DFT results

Crystal & Symmetry & Functional & Conduction-band effective mass [m_e] \\
\hline
ordered LaTa$_{0.5}$Nb$_{0.5}$O$_{4}$ & #3 & HSE06 hybrid DFT & 2.57 \\